DFT results

According to r²SCAN, B in an interstitial position (B(i)) in Y9Rh4Pd23 in P4/mmm, tetragonal has a binding energy of one added B atom of 2.80 eV, a volume that one added B atom takes up of 7.2 Å³ and a change of the cell's net moment with one B atom added of 3.41 μB. At the r²SCAN level, B in an interstitial position (B(i)) in La4Rh3Pt9 in Pm-3m, cubic shows a binding energy of one added B atom of 3.30 eV, a volume that one added B atom takes up of 3.2 Å³ and a change of the cell's net moment with one B atom added of -5.87 μB. According to r²SCAN, B in an interstitial position (B(i)) in Pt5Cd3 in P4/mmm, tetragonal has a binding energy of one added B atom of 1.67 eV, a volume that one added B atom takes up of 9.4 Å³ and a change of the cell's net moment with one B atom added of 0.00 μB. According to r²SCAN, B in an interstitial position (B(i)) in CaPd6Ag in P4/mmm, tetragonal has a binding energy of one added B atom of 1.90 eV, a volume that one added B atom takes up of 7.9 Å³ and a change of the cell's net moment with one B atom added of 0.00 μB.